DFT-PBEsol predicts that the (010) face of Ge3SiC (space group #8) (film thickness 7.3 Å) has a calculated E_g of 0.28 eV. SOGGA gives the (110) face of RhPt2Ni2Al5 (space group #123) (film thickness 6.2 Å) a calculated E_g of 0.00 eV. rev-vdW-DF2 gives the (100) surface of LaPtAlSi2 (space group I4mm) (10.9 Å film) a calculated E_g of 0.00 eV. hybrid DFT (HSE06) gives the (101) surface of Nb2Co2In (space group P4/mbm) (7.0 Å film) a calculated E_g of 0.00 eV.